DFT results

compound; space group; method; remark; total energy relative to the hexagonal close-packed (A3) phase [meV atom⁻¹]
γ-Fe; -; PBE; "not the ground state; doubtful"; 58.61
3C-Ag; -; SevenNet-0 (machine-learned potential); -; -0.18
Ti; Im-3m; GFN1-xTB (tight binding); -; 132.6
face-centered cubic Pd; -; PBEsol; doubtful; -42.13
Sc; Im3̄m, cubic; MACE-MPA-0 (machine-learned potential); -; 112.5
face-centered cubic Cu; -; GFN1-xTB (tight binding); -; -0.81